[r2SCAN+rVV10] slab model of the orthorhombic Pca21 ZrO2 (111) surface (free-standing, 8 cation layers), c as the polar axis, lateral cell dimensions optimized, areas of the unrelaxed slab, no adsorbates (remark: not checked against measurements; the k-mesh can miss a band edge): ionization energy at the positive polar face = 4.52 eV, ionization potential of the negatively polarized surface = 7.22 eV, EA (positive polar face) = 2.83 eV, χ (P⁻ surface) = 5.54 eV, computed band gap (counting any surface states) = 1.69 eV